Relaxed structures from a DFT study of Ga on Si's site at the Si core of the Frank partial of vacancy type in SiC (P63mc)

They can include metastable forms and reference structures, such as a clean host or a free molecule. Learned potentials proposed many of the starting structures, and made any amorphous part.

The defect in the dipole's cell (C360GaSi359, charge -1), relaxed in r2SCAN:
720
Lattice="15.9459 -19.0004 0.0069 16.0182 19.0004 0.1043 0 0 12.3107" pbc="T T T"
C 15.936 -9.071 0.032
Si 19.473 -8.436 0.049
C 21.252 -8.999 0.052
C 14.197 -6.485 0.051
C 19.481 -6.548 0.072
Si 15.983 -5.929 0.069
Si 21.236 -5.867 0.074
C 16.031 -4.058 0.106
C 21.251 -4.002 0.095
C 10.71 -3.705 0.068
Si 17.796 -3.437 0.111
Si 12.55 -3.335 0.105
C 8.988 2.863 0.12
Si 21.248 3.993 0.148
C 10.688 5.602 0.117
Si 7.115 5.744 0.066
C 16.01 5.929 0.124
C 21.274 5.855 0.108
Si 12.457 6.374 0.12
Si 17.77 6.571 0.116
C 7.126 7.652 0.065
C 12.468 8.251 0.097
C 17.768 8.463 0.091
Si 10.66 8.681 0.087
Si 15.991 9.078 0.091
C 10.663 10.561 0.065
C 17.872 -1.564 0.152
C 12.692 -1.51 0.188
Si 10.982 -0.87 0.237
Si 16.134 -0.935 0.163
Si 21.35 -0.914 0.154
C 16.125 0.93 0.195
Si 14.39 1.55 0.209
Si 19.527 1.55 0.228
C 14.293 3.409 0.164
C 19.489 3.423 0.159
Si 10.733 3.744 0.155
Si 16.032 4.056 0.154
C 11.043 0.918 0.295
C 21.248 0.912 0.317
Si 9.223 1.023 0.399
Si 6.352 0.231 1.223
C 4.492 -0.357 1.344
C 25.263 0.459 1.337
C 7.999 -3.315 1.406
C 2.629 -2.903 1.443
Si 4.456 -2.306 1.416
Si 0.788 0.32 1.427
C 16.781 -16.755 1.468
C 18.616 -14.201 1.52
C 13.231 -14.035 1.5
Si 15.028 -13.489 1.511
Si 20.403 -13.52 1.548
C 15.041 -11.568 1.542
C 9.728 -11.088 1.521
Si 13.285 -10.82 1.536
C 7.944 -8.382 1.501
Si 11.514 -8.144 1.539
C 6.166 -5.672 1.476
Si 7.97 -5.221 1.462
Si 24.226 -1.099 1.529
C 30.909 -0.311 1.544
Si 27.203 0.509 1.471
C 6.347 2.285 1.479
Si 2.659 2.875 1.468
C 20.401 -11.59 1.574
Si 18.606 -10.998 1.562
C 18.598 -9.097 1.581
C 13.266 -8.926 1.556
C 23.925 -8.75 1.6
Si 16.83 -8.456 1.578
Si 22.119 -8.307 1.596
C 16.844 -6.567 1.605
C 22.118 -6.439 1.61
C 11.521 -6.261 1.557
Si 18.611 -5.937 1.614
Si 13.34 -5.83 1.592
Si 23.867 -5.71 1.599
C 18.646 -4.065 1.644
C 13.399 -3.981 1.639
C 23.844 -3.892 1.596
Si 20.397 -3.405 1.643
Si 9.818 -3.01 1.61
Si 25.499 -2.973 1.587
C 29.12 -2.952 1.574
C 27.364 2.52 1.558
Si 29.182 3.021 1.57
Si 8.036 3.306 1.632
Si 23.881 3.803 1.572
C 8.028 5.216 1.618
C 23.931 5.653 1.59
Si 25.753 6.013 1.602
Si 9.776 6.096 1.647
Si 20.415 6.51 1.644
C 9.797 7.979 1.628
Si 7.981 8.373 1.605
C 15.123 8.421 1.635
C 20.417 8.393 1.622
Si 23.993 8.727 1.609
Si 13.329 8.941 1.631
Si 18.655 9.077 1.625
C 13.319 10.839 1.607
C 18.642 10.976 1.606
Si 11.511 11.3 1.601
Si 22.202 11.418 1.602
Si 16.858 11.632 1.603
C 11.498 13.212 1.588
C 16.843 13.553 1.582
Si 13.222 14.086 1.583
Si 18.638 14.173 1.575
Si 14.975 16.751 1.557
Si 15.184 -3.417 1.651
C 15.278 -1.553 1.7
C 20.485 -1.546 1.688
Si 13.551 -0.915 1.726
Si 18.73 -0.937 1.697
Si 16.955 1.562 1.736
C 11.679 3.32 1.706
C 16.894 3.439 1.698
C 22.093 3.36 1.689
Si 13.41 3.989 1.698
Si 18.641 4.056 1.693
C 13.371 5.839 1.664
C 18.639 5.932 1.659
Si 15.125 6.535 1.659
C 9.951 -1.179 1.805
C 13.568 0.927 1.758
C 18.687 0.927 1.758
Si 11.829 1.506 1.809
Si 22.168 1.512 1.877
C 8.765 -0.068 2.046
C 7.282 -0.558 2.61
Si 24.488 1.273 2.824
Si 7.18 -2.508 2.899
Si 3.565 0.304 2.917
C 14.04 -16.693 3.004
Si 15.869 -16.101 3.012
C 15.912 -14.173 3.047
Si 12.379 -13.298 3.043
Si 8.847 -7.846 3.04
C 8.834 -5.946 3.018
Si 5.313 -4.946 3.006
C 5.347 -3.002 2.966
C 1.724 -0.326 2.954
C 3.585 2.236 2.999
Si 5.401 2.907 3.026
Si 17.709 -13.558 3.062
C 17.716 -11.637 3.093
C 12.382 -11.38 3.07
Si 15.941 -10.97 3.087
Si 21.264 -10.887 3.122
Si 10.636 -10.565 3.061
C 15.936 -9.073 3.109
C 21.252 -8.998 3.129
C 10.601 -8.672 3.072
Si 14.178 -8.364 3.102
Si 19.473 -8.435 3.127
Si 24.799 -8.041 3.14
C 14.197 -6.486 3.129
C 19.481 -6.548 3.15
C 24.801 -6.172 3.137
Si 15.983 -5.929 3.147
Si 10.662 -5.569 3.095
Si 26.523 -5.266 3.133
C 10.71 -3.705 3.146
Si 22.993 -3.316 3.134
C 26.493 -3.338 3.126
Si 28.164 -2.334 3.1
C 23.155 -1.422 3.107
C 28.062 -0.272 3.052
Si 29.961 0.35 3.073
C 24.697 3.094 3.092
Si 26.545 3.32 3.106
C 5.382 4.87 3.08
C 26.599 5.25 3.136
Si 7.116 5.745 3.144
Si 23.074 6.331 3.139
C 7.126 7.652 3.142
C 23.075 8.208 3.146
C 10.663 10.56 3.142
C 21.304 10.849 3.143
C 15.975 10.978 3.147
Si 14.175 11.55 3.143
Si 19.538 11.587 3.141
C 14.152 13.485 3.124
C 19.53 13.506 3.118
Si 15.931 14.185 3.118
C 15.909 16.112 3.097
Si 17.729 16.749 3.084
Si 21.237 -5.866 3.152
C 16.031 -4.059 3.184
C 21.253 -4.001 3.173
Si 17.795 -3.437 3.189
Si 12.55 -3.335 3.182
C 17.871 -1.565 3.231
Si 16.133 -0.935 3.241
Si 21.36 -0.913 3.229
C 8.988 2.863 3.198
C 14.293 3.409 3.242
C 19.492 3.422 3.235
Si 10.733 3.744 3.233
Si 21.251 3.989 3.224
Si 16.032 4.056 3.233
C 10.688 5.602 3.194
C 16.009 5.929 3.202
C 21.275 5.852 3.184
Si 12.457 6.373 3.198
Si 17.77 6.571 3.194
C 12.468 8.251 3.175
C 17.768 8.463 3.169
Si 10.659 8.68 3.164
Si 21.321 8.958 3.156
Si 15.991 9.077 3.169
C 12.692 -1.51 3.266
Si 10.982 -0.87 3.315
C 16.122 0.93 3.275
Si 14.389 1.55 3.288
Si 19.541 1.551 3.302
C 11.044 0.918 3.373
C 21.277 0.917 3.383
Si 9.223 1.023 3.477
Si 6.354 0.231 4.301
C 4.495 -0.357 4.421
C 25.258 0.461 4.421
C 16.781 -16.754 4.546
Si 7.97 -5.221 4.539
C 7.999 -3.315 4.484
C 2.632 -2.903 4.52
Si 4.457 -2.306 4.494
Si 0.789 0.321 4.501
Si 2.66 2.876 4.546
C 18.616 -14.201 4.597
C 13.231 -14.037 4.578
Si 15.028 -13.49 4.59
Si 20.403 -13.52 4.625
C 15.041 -11.569 4.62
C 9.729 -11.095 4.596
Si 18.606 -10.998 4.639
Si 13.284 -10.822 4.614
C 13.266 -8.928 4.633
C 7.945 -8.383 4.578
Si 11.515 -8.144 4.616
C 11.521 -6.261 4.634
C 6.166 -5.672 4.553
C 29.114 -2.941 4.642
Si 24.228 -1.101 4.614
C 30.898 -0.31 4.614
Si 27.19 0.526 4.556
C 6.348 2.285 4.557
C 27.364 2.521 4.641
Si 14.974 16.751 4.631
C 20.4 -11.59 4.652
C 18.598 -9.097 4.659
C 23.925 -8.75 4.678
Si 16.83 -8.457 4.655
Si 22.119 -8.307 4.673
C 16.845 -6.567 4.682
C 22.118 -6.44 4.688
Si 18.611 -5.937 4.692
Si 13.34 -5.83 4.67
Si 23.867 -5.711 4.677
C 18.647 -4.064 4.721
C 13.399 -3.981 4.717
C 23.844 -3.892 4.674
Si 15.183 -3.417 4.729
Si 20.398 -3.404 4.72
Si 9.817 -3.01 4.688
Si 25.498 -2.975 4.669
Si 29.184 3.022 4.653
Si 8.036 3.306 4.71
Si 23.879 3.798 4.653
C 8.028 5.216 4.696
C 23.931 5.649 4.665
C 13.371 5.839 4.742
C 18.64 5.932 4.736
Si 25.754 6.002 4.679
Si 9.776 6.095 4.725
Si 15.125 6.535 4.737
Si 20.415 6.509 4.72
C 9.797 7.979 4.706
Si 7.982 8.372 4.683
C 15.123 8.42 4.712
C 20.416 8.392 4.699
Si 23.994 8.726 4.686
Si 13.329 8.939 4.709
Si 18.655 9.077 4.703
C 13.319 10.837 4.685
C 18.642 10.975 4.684
Si 11.511 11.298 4.679
Si 22.203 11.417 4.679
Si 16.859 11.631 4.681
C 11.497 13.212 4.665
C 16.845 13.551 4.659
Si 13.221 14.085 4.657
Si 18.64 14.173 4.653
C 15.277 -1.553 4.778
C 20.49 -1.544 4.762
Si 13.551 -0.915 4.804
Si 18.733 -0.937 4.773
C 13.568 0.927 4.837
C 18.695 0.928 4.831
Si 16.96 1.562 4.811
C 11.679 3.32 4.784
C 16.895 3.438 4.774
C 22.092 3.36 4.768
Si 13.41 3.989 4.776
Si 18.642 4.055 4.769
C 9.951 -1.179 4.883
Si 11.828 1.506 4.887
Si 22.171 1.513 4.961
C 8.765 -0.069 5.124
C 7.283 -0.558 5.688
Si 24.485 1.273 5.915
C 5.347 -3.002 6.044
Si 7.18 -2.508 5.977
C 1.724 -0.326 6.029
Si 3.565 0.304 5.993
C 14.039 -16.694 6.082
Si 15.868 -16.101 6.092
C 15.911 -14.173 6.125
Si 17.709 -13.558 6.14
Si 12.379 -13.298 6.123
C 12.382 -11.381 6.148
Si 10.636 -10.565 6.137
C 10.601 -8.672 6.148
Si 8.847 -7.846 6.117
C 8.833 -5.946 6.096
Si 5.313 -4.946 6.084
C 28.061 -0.273 6.103
Si 29.961 0.349 6.149
C 3.585 2.236 6.077
Si 5.401 2.907 6.104
C 17.716 -11.638 6.171
Si 15.941 -10.97 6.165
Si 21.263 -10.887 6.199
C 15.936 -9.073 6.186
C 21.252 -8.999 6.207
Si 14.178 -8.365 6.179
Si 19.473 -8.436 6.204
Si 24.799 -8.043 6.217
C 14.197 -6.486 6.206
C 19.481 -6.548 6.227
C 24.801 -6.174 6.214
Si 15.983 -5.929 6.224
Si 21.237 -5.866 6.23
Si 10.662 -5.569 6.173
Si 26.523 -5.267 6.212
C 10.71 -3.705 6.223
Si 22.993 -3.317 6.213
C 26.494 -3.339 6.204
Si 28.164 -2.336 6.176
C 23.154 -1.422 6.186
C 24.697 3.094 6.171
Si 26.545 3.319 6.196
C 5.382 4.87 6.157
C 26.599 5.25 6.214
Si 7.116 5.745 6.222
Si 23.074 6.332 6.215
C 7.126 7.652 6.22
C 23.075 8.209 6.222
C 17.768 8.462 6.246
Si 10.66 8.68 6.242
Si 21.321 8.958 6.233
Si 15.992 9.077 6.247
C 10.664 10.56 6.22
C 21.304 10.849 6.221
C 15.976 10.978 6.224
Si 14.176 11.549 6.219
Si 19.538 11.587 6.219
C 14.152 13.485 6.197
C 19.53 13.507 6.196
Si 15.93 14.185 6.193
C 15.909 16.111 6.17
Si 17.729 16.749 6.16
C 16.031 -4.059 6.261
C 21.253 -4.001 6.25
Si 17.796 -3.437 6.266
Si 12.55 -3.335 6.26
C 17.873 -1.564 6.307
C 12.692 -1.51 6.344
Si 16.134 -0.935 6.318
Si 21.36 -0.912 6.307
C 8.988 2.863 6.276
C 14.294 3.409 6.319
C 19.491 3.422 6.312
Si 10.733 3.744 6.311
Si 21.249 3.992 6.302
Si 16.033 4.056 6.31
C 10.688 5.602 6.272
C 16.01 5.929 6.28
C 21.274 5.854 6.261
Si 12.457 6.373 6.276
Si 17.771 6.57 6.272
C 12.468 8.25 6.253
Si 10.981 -0.87 6.393
C 16.127 0.93 6.352
Si 14.391 1.55 6.365
Si 19.542 1.551 6.379
C 11.043 0.918 6.451
C 21.274 0.917 6.46
Si 9.223 1.023 6.555
Si 6.352 0.231 7.379
C 4.492 -0.357 7.5
C 25.265 0.455 7.5
C 16.78 -16.755 7.624
C 6.166 -5.672 7.631
Si 7.97 -5.222 7.617
C 7.999 -3.315 7.561
C 2.629 -2.903 7.598
Si 4.456 -2.306 7.572
Si 0.788 0.319 7.576
Si 27.206 0.504 7.642
C 6.347 2.285 7.635
Si 2.659 2.875 7.624
C 18.616 -14.201 7.675
C 13.23 -14.036 7.657
Si 15.027 -13.49 7.669
Si 20.403 -13.52 7.703
C 15.041 -11.568 7.698
C 20.401 -11.59 7.729
C 9.728 -11.088 7.671
Si 18.606 -10.998 7.717
Si 13.285 -10.82 7.692
C 18.598 -9.097 7.736
C 13.266 -8.926 7.71
Si 16.83 -8.456 7.732
C 7.944 -8.382 7.656
Si 11.514 -8.144 7.694
C 11.521 -6.261 7.712
Si 13.34 -5.83 7.747
C 23.845 -3.898 7.75
Si 25.498 -2.975 7.749
C 29.121 -2.955 7.711
Si 24.225 -1.103 7.696
C 30.909 -0.311 7.684
C 27.364 2.517 7.724
Si 29.181 3.02 7.735
Si 23.877 3.806 7.731
C 23.93 5.655 7.741
C 11.498 13.212 7.743
C 16.843 13.553 7.737
Si 13.222 14.085 7.731
Si 18.638 14.173 7.73
Si 14.975 16.75 7.704
C 23.925 -8.75 7.756
Si 22.119 -8.308 7.751
C 16.845 -6.567 7.759
C 22.118 -6.441 7.765
Si 18.611 -5.937 7.77
Si 23.868 -5.714 7.754
C 18.646 -4.064 7.798
C 13.399 -3.981 7.794
Si 15.184 -3.417 7.806
Si 20.398 -3.404 7.798
Si 9.817 -3.01 7.766
C 20.487 -1.544 7.839
Si 18.732 -0.937 7.85
Si 8.036 3.306 7.788
C 22.089 3.367 7.844
Si 18.643 4.055 7.847
C 8.028 5.216 7.774
C 13.371 5.839 7.819
C 18.64 5.931 7.814
Si 25.752 6.013 7.756
Si 9.776 6.096 7.803
Si 15.125 6.535 7.814
Si 20.415 6.509 7.798
C 9.797 7.979 7.784
Si 7.982 8.373 7.761
C 15.123 8.421 7.79
C 20.417 8.393 7.776
Si 23.993 8.728 7.763
Si 13.329 8.941 7.787
Si 18.655 9.077 7.781
C 13.32 10.838 7.763
C 18.642 10.976 7.761
Si 11.511 11.299 7.757
Si 22.202 11.418 7.757
Si 16.858 11.632 7.759
C 15.278 -1.553 7.854
Si 13.551 -0.915 7.881
C 13.568 0.926 7.913
C 18.7 0.928 7.911
Si 16.963 1.562 7.89
C 11.679 3.32 7.862
C 16.896 3.438 7.853
Si 13.41 3.989 7.853
C 9.951 -1.179 7.96
Si 11.829 1.506 7.965
Si 22.177 1.518 8.034
C 8.765 -0.069 8.202
C 7.282 -0.558 8.766
Si 24.472 1.284 8.972
C 5.346 -3.002 9.122
Si 7.18 -2.508 9.055
C 1.719 -0.326 9.108
C 28.118 -0.338 9.111
Si 3.561 0.304 9.072
C 14.032 -16.698 9.161
Si 15.861 -16.104 9.17
C 15.912 -14.173 9.202
Si 17.708 -13.559 9.217
Si 12.379 -13.292 9.202
C 17.717 -11.638 9.248
C 12.383 -11.375 9.226
Si 15.942 -10.968 9.242
Si 10.636 -10.564 9.215
C 10.6 -8.671 9.226
Si 8.847 -7.846 9.195
C 8.833 -5.946 9.174
Si 5.312 -4.946 9.162
Si 28.175 -2.32 9.237
Si 29.945 0.333 9.217
C 3.584 2.236 9.154
Si 5.4 2.906 9.182
C 24.695 3.105 9.242
C 5.381 4.87 9.235
C 15.906 16.113 9.249
Si 17.726 16.75 9.238
Si 21.263 -10.887 9.277
C 15.936 -9.071 9.263
C 21.252 -8.999 9.285
Si 14.178 -8.364 9.256
Si 19.473 -8.436 9.282
Si 24.799 -8.041 9.296
C 14.197 -6.485 9.283
C 19.48 -6.549 9.305
C 24.801 -6.172 9.293
Si 15.983 -5.929 9.302
Si 21.236 -5.868 9.308
Si 10.662 -5.569 9.251
Si 26.524 -5.26 9.289
C 16.031 -4.059 9.339
C 21.25 -4.005 9.327
C 10.71 -3.705 9.301
Si 17.796 -3.437 9.344
Si 12.55 -3.335 9.338
Si 22.99 -3.324 9.287
C 26.497 -3.335 9.281
C 23.139 -1.443 9.255
Si 26.546 3.343 9.277
C 26.594 5.271 9.284
C 10.688 5.602 9.35
Si 7.115 5.744 9.3
C 21.274 5.855 9.34
Si 23.074 6.333 9.294
Si 17.771 6.571 9.349
C 7.126 7.652 9.298
C 23.076 8.21 9.3
C 12.468 8.251 9.33
C 17.768 8.463 9.324
Si 10.66 8.681 9.32
Si 21.321 8.958 9.311
Si 15.991 9.078 9.324
C 10.664 10.561 9.298
C 21.304 10.849 9.298
C 15.975 10.979 9.302
Si 14.174 11.553 9.298
Si 19.538 11.587 9.296
C 14.149 13.49 9.277
C 19.529 13.507 9.274
Si 15.928 14.187 9.272
C 17.872 -1.565 9.384
C 12.692 -1.51 9.421
Si 16.134 -0.935 9.395
Si 21.359 -0.915 9.384
C 16.125 0.93 9.427
Si 14.39 1.55 9.442
C 8.988 2.863 9.353
C 14.294 3.409 9.397
C 19.492 3.422 9.391
Si 10.733 3.744 9.388
Si 21.249 3.992 9.38
Si 16.033 4.056 9.387
C 16.01 5.929 9.357
Si 12.457 6.374 9.353
Si 10.981 -0.87 9.47
C 11.043 0.918 9.529
C 21.291 0.918 9.546
Si 19.55 1.551 9.46
Si 9.223 1.023 9.632
Si 6.352 0.231 10.456
C 7.999 -3.315 10.639
Si 4.455 -2.306 10.65
C 4.492 -0.357 10.577
C 25.12 0.479 10.552
C 16.779 -16.756 10.701
C 13.242 -14.018 10.734
Si 15.031 -13.482 10.746
C 7.944 -8.381 10.734
C 6.165 -5.672 10.709
Si 7.97 -5.221 10.695
C 2.629 -2.903 10.676
Si 0.778 0.319 10.657
Ga 27.172 0.516 10.708
C 6.347 2.285 10.712
Si 2.657 2.875 10.702
C 18.615 -14.202 10.752
Si 20.403 -13.52 10.781
C 15.046 -11.562 10.776
C 20.4 -11.59 10.807
C 9.728 -11.088 10.751
Si 18.606 -10.998 10.795
Si 13.287 -10.818 10.769
C 18.598 -9.098 10.814
C 13.267 -8.925 10.788
C 23.925 -8.75 10.833
Si 16.83 -8.456 10.81
Si 22.119 -8.307 10.829
Si 11.514 -8.144 10.772
C 16.844 -6.567 10.837
C 22.119 -6.439 10.843
C 11.52 -6.261 10.79
Si 18.611 -5.937 10.847
Si 13.34 -5.83 10.825
Si 23.869 -5.709 10.833
C 23.846 -3.891 10.83
Si 9.817 -3.01 10.843
Si 25.501 -2.961 10.824
C 29.113 -2.937 10.797
Si 24.199 -1.101 10.761
C 30.892 -0.313 10.769
C 27.359 2.636 10.802
Si 29.169 3.036 10.809
Si 23.88 3.802 10.809
C 23.93 5.653 10.82
Si 25.753 6.012 10.835
Si 7.982 8.373 10.839
Si 23.994 8.728 10.841
C 13.319 10.839 10.84
C 18.642 10.976 10.839
Si 11.511 11.301 10.834
Si 22.202 11.418 10.835
Si 16.858 11.633 10.836
C 11.497 13.214 10.821
C 16.842 13.553 10.815
Si 13.218 14.095 10.812
Si 18.638 14.174 10.808
Si 14.969 16.753 10.786
C 18.646 -4.065 10.876
C 13.399 -3.981 10.872
Si 15.184 -3.417 10.884
Si 20.397 -3.405 10.875
C 15.278 -1.553 10.932
C 20.486 -1.545 10.916
Si 18.731 -0.937 10.928
Si 8.036 3.306 10.866
C 11.679 3.32 10.939
C 16.895 3.439 10.93
C 22.088 3.367 10.926
Si 13.41 3.989 10.931
Si 18.642 4.055 10.925
C 8.028 5.216 10.851
C 13.371 5.84 10.897
C 18.64 5.932 10.892
Si 9.776 6.096 10.88
Si 15.125 6.536 10.892
Si 20.415 6.51 10.877
C 9.797 7.979 10.862
C 15.123 8.421 10.868
C 20.417 8.393 10.855
Si 13.329 8.941 10.864
Si 18.655 9.078 10.858
C 9.951 -1.179 11.038
Si 13.551 -0.915 10.958
C 13.568 0.927 10.991
C 18.694 0.928 10.984
Si 11.829 1.506 11.042
Si 16.959 1.562 10.965
Si 22.158 1.523 11.15
C 8.765 -0.069 11.279
C 7.282 -0.558 11.843
Si 7.18 -2.508 12.132
Si 3.561 0.304 12.149
Si 24.448 1.288 12.068
C 14.034 -16.697 12.236
Si 15.861 -16.104 12.245
Si 5.312 -4.946 12.24
C 5.346 -3.002 12.199
C 1.718 -0.326 12.186
C 3.584 2.236 12.232
C 15.912 -14.173 12.28
Si 17.708 -13.559 12.295
Si 12.38 -13.29 12.276
C 17.717 -11.637 12.327
C 12.384 -11.374 12.304
Si 15.942 -10.968 12.32
Si 10.636 -10.564 12.294
C 10.6 -8.671 12.304
Si 14.178 -8.364 12.334
Si 8.847 -7.846 12.273
C 8.833 -5.946 12.251
Si 10.662 -5.569 12.328
Si 28.176 -2.32 12.347
C 23.139 -1.424 12.342
Si 29.949 0.333 12.317
Si 5.4 2.906 12.259
C 24.702 3.107 12.327
Si 26.547 3.347 12.336
C 5.381 4.87 12.313
C 15.906 16.113 12.329
Si 17.726 16.75 12.316
Si 21.263 -10.887 12.354
Si 24.799 -8.04 12.373
C 24.802 -6.171 12.371
Si 26.524 -5.26 12.366
Si 22.989 -3.316 12.367
C 26.498 -3.335 12.36
C 28.119 -0.336 12.355
C 26.596 5.273 12.378
Si 23.074 6.332 12.372
C 23.076 8.209 12.379
Si 21.321 8.958 12.389
C 21.304 10.849 12.376
C 15.974 10.979 12.38
Si 14.174 11.553 12.375
Si 19.538 11.587 12.374
C 14.149 13.491 12.355
C 19.529 13.507 12.352
Si 15.928 14.187 12.35
